At the r2SCAN meta-GGA level, an O atom (bonded to 3 In; 3.19 Å from the defect) at an O vacancy holding one H (charge -1; as H on metal; the missing O was bonded to 2 In and 1 Ga; nearest metals In at 1.9 Å, In at 2.5 Å, Ga at 3.1 Å, Ga at 3.7 Å and Ga at 3.8 Å) in amorphous InGaZnO4 (a-InGaZnO4) (remark: not checked against measurements; a learned potential made the glass; it may ionize in a larger cell; metals trap two of the electrons, and in HSE06 such forms are almost never as stable as charge +1; without the cell's charged background, about 0.2 eV higher per unit of positive charge; with the core hole its sign may differ) shows an initial-state O 1s binding-energy shift (relative to its element's mean in the defect-free film) of -0.49 eV and an initial-state O 1s binding-energy shift (relative to the same atom without the defect) of 0.03 eV.